Simulation summary

* a Ga dangling bond (backed by three As) near the interface of HfO2 on GaAs(110), 1.0 Å into the GaAs from interface 1, the upper (110) face of GaAs against HfO2, total charge +1, reaction: Ga-H + H on an anion → bare Ga + H2: HSE06 + transition-state theory with a kT/h prefactor (remark: one path at one site in one model; not checked against measurements) log10 of the ZPE-corrected reverse rate constant in s⁻¹ at 125 °C 9.1, log10 of the ZPE-corrected reverse rate constant in s⁻¹ at 400 °C 10.9
* amorphous InGaO_x (In/Ga = 1/1), In atom (bonded to 5 O; 3.39 Å from the defect) at an O vacancy holding one H (charge +1; as H on metal; the missing O was bonded to 2 In and 2 Ga; nearest metals Ga at 2.1 Å, In at 2.2 Å, Ga at 2.4 Å, In at 2.9 Å and In at 3.4 Å): DFT-r2SCAN (remark: such values missed their lab check, which had only other elements; a learned potential made the glass; the structure isn't a minimum in HSE06) ¹¹⁵In nuclear quadrupole coupling constant (C_Q) -121 MHz, EFG asymmetry parameter η 0.54
* gaseous Mo(C2Me2)(CO)4, name: (2-butyne)tetracarbonylmolybdenum: binary-encounter-Bethe (BEB) theory on G0W0 levels//ωB97X-D3(BJ) (remark: not checked against measurements) electron-impact TICS at 8 eV 0.127 Å², electron-impact TICS at 10 eV 1.00 Å², electron-impact TICS at 12 eV 2.37 Å², electron-impact TICS at 15 eV 4.42 Å², electron-impact TICS at 20 eV 10.2 Å², electron-impact TICS at 30 eV 19.0 Å²
* monoclinic ZrO2 in P21/c, C on O's site next to Nb on Zr's site, charge -2, spin 1/2, on the O site with 4 Zr at a mean 2.21 Å, about C1 symmetry: DD-PBE0 on HSE06 geometries total spin-up minus spin-down population of the C atoms 0.00 electrons, total spin-up minus spin-down population of the Nb atoms 0.71 electrons, total spin-up minus spin-down population of the O atoms 0.18 electrons, total spin-up minus spin-down population of the Zr atoms 0.11 electrons